harmonic transition-state theory on RPBE//rev-vdW-DF2 gives *MoOCl$_{4}$ → *MoOCl$_{3}$ + *Cl on t-MoSi$_{2}$(112) (tetragonal phase, Si-terminated) (remark: the surface itself rearranges; the barrier may be too low, as DFT didn't follow the whole path; it probably has a faster way to split) a decadic logarithm of the forward rate coefficient in s⁻¹ at 200 °C of 12.1, a decadic logarithm of the forward rate coefficient in s⁻¹ at 300 °C of 12.2, a decadic logarithm of the forward rate coefficient in s⁻¹ at 400 °C of 12.3, a log10 k$_{b}$ (s⁻¹ per site, unit coverages) at 300 °C of 2.8 and a log₁₀ of the surface reaction probability per collision from the gas phase at 300 °C of 0.0. r²SCAN predicts that Ga$_{2}$O$_{3}$ (space group C2/m) (β-Ga2O3 type, a > c > b, monoclinic angle 104°, [100] tension, other stress components relaxed) has a shortest Ga–O bond length at peak stress among bonds present in the unstrained crystal of 1.84 angstrom and a maximum Ga–O bond length at peak stress (bonds as defined in the unstrained crystal) of 2.30 angstrom. scalar-relativistic r²SCAN predicts that the isolated neutral Ar–Mn diatomic system (classical trajectories on the repulsive branch of the lowest potential curve found, Mn impinging on stationary Ar, laboratory impact energy) (remark: not checked against measurements) has a −(1/N)(dE/dx)_n at E = 238 eV of 372 eV Å², a −(1/N)(dE/dx)_n at E = 713 eV of 641 eV Å², a −(1/N)(dE/dx)_n at E = 2375 eV of 1100 eV Å² and a −(1/N)(dE/dx)_n at E = 7126 eV of 1530 eV Å². HSE06-D3(BJ)//r²SCAN+rVV10 gives the reaction BuCHCH2 → C6H12(CH3)* (in which the surface's Si-C bond parts, with what it took from the surface in brackets; BuCHCH2 = 1-hexene) on amorphous SiO$_{2}$ with a methylated surface, used as a model of SiOCH, having 2.8 Si-CH$_{3}$ and 1.4 OH per square nanometer (1.45 nm² surface unit cell) (remark: not checked against measurements; one patch of a glass that a learned potential made; the slab may have a lower form) a ΔE, separated reactants → adsorbed products of -1.27 eV. RPBE//rev-vdW-DF2 predicts that the reaction Ru(dmbd)(CO)3* → Ru(CH3C(CH)C(CH2)CH3)(CO)3* + H* on Ru(0001) precovered with 5.0 O per nm² (1.59 nm² cell, dmbd: 2,3-dimethylbutadiene) (remark: it binds differently on the clean surface) has a ΔE$_{TS}$ relative to the clean surface (gas-phase reference for both) of 1.35 eV. r²SCAN ΔSCF gives a Zr substitutional ($\mathrm{Zr_{Ge}}$) in Ge (at the measured lattice, charge 0, atom: Ge with 3 Ge at 2.41 to 2.53 Å and 1 Zr at 2.57 Å, 2.6 Å from the defect) (remark: such values missed their lab check; one k-point can split like atoms by about 0.3 eV) a Ge 2p core-electron binding energy shift (ΔCEBE) relative to the pristine lattice of -0.50 eV, an initial-state component of the germanium 2p XPS chemical shift, referenced to the defect-free host of -0.41 eV and a screening contribution to the Ge 2p binding-energy shift with respect to the pristine crystal of -0.09 eV. HSE06-D3(BJ)//r²SCAN+rVV10 gives the reaction N-H* + Ru(EtCp)2 → N-Ru(EtCp)* + EtCpH (Ru(EtCp)2 = bis(ethylcyclopentadienyl)ruthenium) at a full inhibitor layer of HCOOH (bound by HCOOH + NH2* → CHO2* + NH3; 4.3 per nm²), less one molecule per cell, on amorphous Si$_{3}$N$_{4}$ surface with 4.3 NH$_{2}$ nm⁻² and 4.3 NH nm⁻² (1.16 nm² surface unit cell) (remark: not checked against measurements; its edge-sharing tetrahedra may be unusually reactive; one patch of a glass that a learned potential made; the separated products may be too high; the slab has a lower form) a reaction energy including product desorption, relative to the separated reactants of 2.32 eV. PBE0-D3(BJ)//ωB97X-D3(BJ) gives the NiCl + CH$_{3}$Cl abstraction channel of the gas-phase NiCl$_{2}$ + CH$_{3}$ reaction (remark: the same calculation in ωB97M-V missed its lab check on transition metals' reaction enthalpies) an enthalpy change of the reaction at 298 K of 9.2 kJ mol⁻¹.